DFT results

Hf1 La3 Pd12 (P4/mmm, #123) by r2SCAN => net moment 0.00 μB per atom
Zn4Sn2O7(O3) (Imm2) by r2SCAN => net moment 0.00 μB per atom